DFT results

| Formula | Symmetry | Case | Functional | Remark | Result | expt. |
|---|---|---|---|---|---|---|
| P42/nmc-phase ZrO2 whose cation sites are 6.25% Pb and whose O sites are 3.12% vacant, the vacancies compensating the dopant | - | zero stress, one Zr30Pb2O62 special quasirandom structure (SQS) | HSE06 | not checked against measurements; the tetragonal cell is distorted, and is tetragonal only on average | shortest pseudocubic lattice parameter 5.109 Å; intermediate pseudocubic lattice constant 5.158 Å; longest pseudocubic axis 5.158 Å | - |
| monoclinic hafnium dioxide | P21/c, #14 | B replacing Hf, q = -1, B displaced from the lattice site on relaxation, similar to a vacancy–interstitial complex | GGA-PBEsol | - | B–O distance (6th nearest O among the neighbors of B and of its original site) 3.20 Å; radial force constant for the 6th shortest B–O contact (counting O atoms neighbouring B or its unrelaxed site) -0.8 eV/Å²; distance r(B–O) to the 7th–8th closest O (counting the neighbours of B and those of its starting position) 3.25 Å; stretching constant k(B–O) for the 7th–8th nearest O among atoms neighboring B or its starting site -0.7 eV/Å² | - |
| gas-phase reaction Zr(OH)2 → Zr(OH) + OH | - | - | a collision-limit estimate on CCSD(T)//PBE0-D3(BJ) | not checked against measurements; a ground state's spin is unsure | log10 of the upper limit to the high-pressure-limit rate constant (s⁻¹) at 200 °C -40.8; log10 of the upper limit to the high-pressure-limit rate constant (s⁻¹) at 300 °C -30.6; log10 of the upper limit to the high-pressure-limit rate constant (s⁻¹) at 400 °C -23.5 | - |
| an isolated pair of neutral K and Ni atoms | - | lowest electronic state found, head-on collision, by centre-of-mass energy | scalar-relativistic r2SCAN | not checked against measurements | distance of closest approach r0 at E = 1000 eV 0.502 Å; distance of closest approach r0 at E = 3000 eV 0.3348 Å | - |
| gaseous InMe(OAc) | - | name: (acetato)(methyl)indium | ωB97M-V//ωB97X-D3(BJ) | - | E(cation, optimized) − E(cation, neutral geometry) -1.17 eV; E(anion//anion) − E(anion//neutral) -0.45 eV | - |
| interstitial H in amorphous InGaZnO4 (cooled at 3 K/ps) | - | mean over samples, Fermi level at the conduction band minimum, against ½H2 | HISS | a learned potential made the glass; the activation energy is too high, to judge by measurements | sum of the lowest formation energy and the long-range migration barrier, charge +1 0.73 eV | - |
| cubic hafnium mononitride | Fm-3m, #225 | Ag diffusion by exchange with a vacancy, at a Hf lattice site with a paired Hf vacancy, rich limits bounded by the pure elements or by spontaneously forming vacancies, no competing compounds included | r²SCAN | this method missed its lab check; diffusion in real samples may be far faster | Ea for diffusion, equilibrium cv, Hf-rich 4.55 eV; Ea for diffusion, equilibrium cv, N-rich 3.66 eV | - |
| cubic indium(III) phosphide | F-43m, #216 | cleavage along a (110) plane decorated with H interstitials, In and P outermost on both fracture surfaces, cleaved across a 2.09 Å interplanar gap, 8.11 H atoms/nm² in the plane (2 per primitive planar cell), neutral supercell | r2SCAN+rVV10 on r2SCAN geometries | not checked against measurements; the guests' form in the crystal is probably only metastable | segregation energy per H atom from the bulk to the relaxed fracture surface (negative for an embrittler) -0.69 eV; relative shift of the relaxed separation work from the pure-crystal value -53.4 %; energy per unit cross-sectional area to cleave into two relaxed surfaces 0.783 J/m² | - |
| W(110) with a (2×1) array of threefold-coordinated O adatoms at a coverage of 0.5 ML | - | reaction aniline → C6H6N* + H* (by C-H scission, on the surface's metal atoms), supercell area of 1.13 nm² | r2SCAN+rVV10 | not checked against measurements | reaction energy from the separated reactants to the adsorbed products -0.81 eV | - |
| cubic strontium titanium oxide | Pm-3m, #221 | C interstitial, chemical potentials referenced to the elemental phases | r2SCAN with HSE06 band edges | the perfect host is probably unstable at 0 K; a lower state may be missing; not checked against measurements | formation energy (EF = Eg/2) 0.61 eV; energetically most favorable charge state, Fermi level halfway between VBM and CBM 4 e | - |
| hexagonal tungsten monocarbide | P-6m2, #187 | freestanding 0.46-nm-diameter nanowire oriented along the [10-10] direction, 8 atoms/cell, cell formula W4C4 | r²SCAN | partly reconstructed from the ideal cut | calculated energy gap 0.59 eV | undoped WC (P-6m2): band gap = 0 eV (a metal, no gap) |
| α-aluminium oxide | - | La replacing Al | DD-RSH-CAM | a charge may not be stable | FWHM at 300 K of the luminescence from electron capture by a centre of charge +1 0.98 eV | - |
| pair of bare W(110) and, as its reference, amorphous SiO2 with 4.1 OH/nm² | - | initial uptake of TaCl5 after the inhibitor (dimethylamino)trimethylsilane (100 Pa; a layer with a one-molecule gap in each cell wherever it stays), precursor pressure at the surface 10 Pa | transition-state theory on r2SCAN+rVV10 (no better than guessing on published processes) | this method missed its lab check on sticking probabilities; first steps on ideal surfaces, not a film's selectivity; one patch of a glass that a learned potential made; the slab has a lower form; this approach missed its lab check on selectivity; uptake on W(110) may be too high | log10 of the W(110)/SiO2 uptake rate ratio at 250 °C 4.4 | - |
| P42/nmc-phase ZrO2 whose cation sites are 6.25% Gd and whose O sites are 1.56% vacant, the vacancies compensating the dopant | - | epitaxially strained to the (001) plane of the polar phase at 0% biaxial strain, in its own lowest-energy orientation, single Zr30Gd2O63 SQS | r2SCAN+rVV10 | not checked against measurements | shortest pseudocubic lattice parameter 5.088 Å; intermediate pseudocubic lattice constant 5.099 Å; longest pseudocubic axis 5.277 Å | - |
| gaseous Pd(OAc)2⁺ | - | cation of: bis(acetato)palladium | ωB97M-V//ωB97X-D3(BJ) | - | ground-state multiplicity 2 | - |
| α-cristobalite SiO2(101) with single silanols (one OH per surface Si) at 4.9 per nm² | - | reaction O-WCl4* + SiH4 → O-WHCl3* + SiH3Cl (ligand swap with a co-reactant; following O-H* + WCl5 → O-WCl4* + HCl; the grafted W is bonded to one O and one OH of the surface), surface supercell of 1.63 nm² | r2SCAN+rVV10 | - | q_Bader of the reacting W atom at the TS 2.36 e; q_Bader of the reacting Cl atom at the TS -0.63 e; q_Bader of the reacting Si atom at the TS 2.78 e; q_Bader of the reacting H atom at the TS -0.55 e | - |
| deposition of solid Ru from gaseous RuO4 and CH3CH(CH3)OH by RuO4 + 4 CH3CH(CH3)OH → Ru + 4 CH3C(CH3)O + 4 H2O, with all other species gaseous | - | - | ωB97M-V with measured sublimation enthalpies | this method missed its lab check | heat of reaction at 298 K (ΔH) -7.29 eV | - |
| the gas-phase reaction Ti(NMe2)4(OMe2) → Ti(NMe2)4 + Me2O | - | - | PBE0-D3(BJ) | not checked against measurements; a ligand is only loosely held | bond dissociation enthalpy at 298 K 13.6 kJ mol⁻¹; molar reaction entropy Δ_rS_m at 298 K and 1 bar 142 J/(mol K) | - |
| MoI/Mo(110) | - | - | rev-vdW-DF2 | some starts fell apart, so it may be short-lived | shortest adsorbate-surface Mo-Mo bond length 2.38 Å; nearest-neighbour I_ads–Mo_surf distance 2.84 Å; d(Mo–I) in the adsorbate 3.35 Å | - |
| gas-phase dissociative electron attachment e⁻ + AlMe3(CO) → AlMe2(CO)⁻ + CH3 | - | - | ωB97M-V//ωB97X-D3(BJ) | not checked against measurements; spin-contaminated | thermochemical threshold Eth(0 K) 2.62 eV | - |
| corundum-type gallia | - | As replacing O, q = -1, defect density 1×10²⁰ cm⁻³, RTA at 300 K, without phonon-carrier scattering | PBEsol (partly with r2SCAN force constants) + T-matrix and Boltzmann transport | the same calculation in r2SCAN missed its lab check on dopants that give free carriers; the defect's scattering is probably a little low | upper cutoff frequency for 50% of the cumulative phonon thermal conductivity 2.4 THz; mean free path below which phonons carry 50% of the heat 40 nm | - |
| otherwise H-covered Si(110) | - | reaction Ge2H6(g) → Ge2H5* + H* (dissociative adsorption) at two bonded surface atoms (bare Si and bare Si), 1.25 nm² cell | r2SCAN+rVV10 | - | zero-point vibrational contribution to the activation energy out of the adsorbed precursor state -0.09 eV; zero-point vibrational energy (ZPVE) correction to the TS energy, relative to the separated reactants -0.07 eV; change in zero-point energy on adsorption, before reaction 0.02 eV | - |
| amorphous In-Ga-Zn oxide (In:Ga:Zn = 1:1:2) | - | Zn atom (bonded to 4 O; 3.65 Å from the defect) at interstitial H (charge +1; as a hydroxyl; nearest metals Zn at 2.4 Å, Zn at 2.6 Å, Zn at 2.9 Å, In at 2.9 Å and In at 3.4 Å) | r²SCAN | such values missed their lab check; a learned potential made the glass | QCC C_Q for Zn-67 17.4 MHz; quadrupole asymmetry parameter η 0.78 | - |
| gas-phase dissociative ionization e⁻ + Ru(acac)2(CO) → Ru(acac)2 + CO⁺ + 2 e⁻ | - | acac: acetylacetonato | PBE0-D3(BJ)//ωB97X-D3(BJ) | not checked against measurements | thermochemical threshold Eth(0 K) 15.84 eV | - |
| the gas-phase abstraction MoOF4 + CH3 → MoOF3 + CH3F | - | - | ωB97M-V//ωB97X-D3(BJ) | this method missed its lab check on transition metals' reaction enthalpies | ΔH_rxn at 298 K -49.3 kJ mol⁻¹; ΔG_rxn (100 °C, 1 bar) -64.1 kJ mol⁻¹; ΔG_rxn (200 °C, 1 bar) -67.1 kJ mol⁻¹; ΔG_rxn (300 °C, 1 bar) -69.7 kJ mol⁻¹; ΔG_rxn (400 °C, 1 bar) -72.1 kJ mol⁻¹ | - |
| adsorbed AlH(CH3)2 on Al-terminated Al3Ti(110) | - | - | detailed balance with unit sticking on r2SCAN+rVV10//rev-vdW-DF2 | the same calculation in rev-vdW-DF2 missed its lab check on binding energies; some starts fell apart, so it may be short-lived | log10 k_des(200 °C) in s⁻¹ 0.5; log10 k_des(300 °C) in s⁻¹ 3.4; log10 k_des(400 °C) in s⁻¹ 5.5 | - |
| CH2CHCHC_ads → CHCHCHC_ads + H_ads on aluminum-terminated theta-phase CuAl2(001) | - | - | RPBE//rev-vdW-DF2 | not checked against measurements | energy change of the surface reaction, each species adsorbed on its own 0.85 eV | - |
| polar Pca2₁ phase of HfO2 with 12.5 cat.% Y and F on 6.25% of anion sites | - | zero stress, single Hf28Y4O60F4 SQS, homogeneous polarization switching via Pbcm, O ions crossing the cation planes | HSE06 on r2SCAN+rVV10 geometries | - | calculated VBM–CBM gap (at the transition state) 5.78 eV | - |
| gas-phase dissociative ionization e⁻ + NHiPr → iPr + NH⁺ + 2 e⁻ | - | parent molecule: isopropylaminyl radical | B2GP-PLYP-D3(BJ)//ωB97X-D3(BJ) | not checked against measurements; a ground state's spin is unsure | thermochemical threshold Eth(0 K) 16.73 eV | - |
| an isolated pair of neutral Li and Xe atoms | - | lowest electronic state found, head-on collision, by centre-of-mass energy | scalar-relativistic MP2 | not checked against measurements | distance of closest approach r0 at E = 1000 eV 0.3427 Å; distance of closest approach r0 at E = 3000 eV 0.208 Å | - |
| gas-phase reaction AlH3(AsH3) → AlH3 + AsH3 | - | - | PBE0-D3(BJ) | this method missed its lab check | bond dissociation enthalpy at 298 K 53.9 kJ mol⁻¹; molar reaction entropy Δ_rS_m at 298 K and 1 bar 120 J/(mol K) | - |
| the aqueous cleavage of the Si-O bond of Si(OSiH3)3-OSiH3 (a cluster model of SiO2) by H3PO4 | - | 3 further explicit waters, etchant at 1 mol/L, associative path | ωB97M-V/SMD//B3LYP-D4 | this method missed its lab check | free energy of the pre-reaction complex with respect to the isolated reactants at 25 °C 32.8 kJ mol⁻¹; Gibbs energy change from the separated reactants to the first intermediate (adduct) at 25 °C 66.1 kJ mol⁻¹; G(TS2) − G(separated reactants) for H transfer at 25 °C 76.4 kJ mol⁻¹; free energy of intermediate 2 (an adduct) with respect to the isolated reactants at 25 °C 76.2 kJ mol⁻¹; G(product complex) − G(separated reactants) at 25 °C 38.5 kJ mol⁻¹ | - |